Calculated properties

Compound	Space group	System	Theory	Remark	Result
Mo2S3Se	Pm, No. 6	-	r2SCAN+D3(BJ)	-	V/N 18.5 Å³ per atom
CoPtNi	P4/nmm, No. 129	(100) slab, film 3.9 angstroms in thickness	PBE	-	net magnetization 1.00 Bohr magnetons per atom
In2GaAlSb4	P3m1, No. 156	-	LDA	doubtful: it includes the strain energy of another functional's geometry	E_f -0.09 eV/atom
IrMoO5	Amm2	-	SevenNet-0 (machine-learned potential)	-	minimum optical phonon frequency ω_min at the Γ point (imaginary modes negative) 81.81 cm-1
AlGa3As4	Cm, No. 8	(010) slab, film 7.9 angstroms in thickness	LDA	-	surface energy 0.73 J/m²
AlF3	Pm-3m	Zn substituting for Al, 25% Zn	PBEsol	-	net spin magnetic moment per cell 1 μ_B; largest single-site spin moment (m_max) 0.146 μ_B
LaAlO3 (lanthanum aluminate)	I4/mcm, No. 140	(100) slab, film 8.1 angstroms in thickness	PBE	-	ionisation energy 6.07 eV
HfSnS2Se2	Pm, No. 6	-	HSEsol	doubtful: the step to a band edge, which was taken from another method's bands, may not hold here	calculated E_LUMO − E_HOMO 0.000 eV
InGa2P2As	Imm2	-	PBE	-	lattice constant a 4.035 Å; b-axis lattice constant 12.18 Å; lattice parameter c 5.739 Å; density ρ 4.607 g cm⁻³; nearest-neighbor distance averaged over all atoms 2.435 Å; smallest interatomic separation 2.387 Å
ZrTi4N5	I4/mmm	(110) surface, 4.3 Å film	LDA	-	nearest-neighbor distance averaged over all atoms 2.044 Å; height difference between the highest and lowest nuclei in the film 2.204 Å; smallest interatomic separation 2.014 Å
FeCo3	C2/c, No. 15	(001) slab, film 4.0 angstroms in thickness	PBEsol	-	density of electronic states g(E) within roughly 0.2 eV on either side of the Fermi level 1.307 states/eV per atom; spin polarization near E_F -77.24 %; largest single-site spin moment (m_max) 2.684 μ_B
La4BiSb	I4mm, No. 107	neutral Bi vacancy defect (v_Bi), 30-atom supercell, referenced to the pure elements	PET-OMat-S (machine-learned potential)	-	E_f 3.65 eV